Within TASK, cubic BaSrGe (F-43m) is found to have a conduction-band effective mass of 0.91 m_e.
Within DFT-r2SCAN, KCdCl2Br (P4/mmm) is found to have a conduction-band effective mass of 0.25 m_e.
orthorhombic Ba<sub>2</sub>SrO<sub>3</sub> (Immm) was studied in DFT (LDA), where its conduction-band effective mass equals 0.50 m_e.
rhombohedral LiN<sub>3</sub> (R-3m) was studied in DFT-PBEsol, where its conduction-band effective mass equals 1.62 m_e.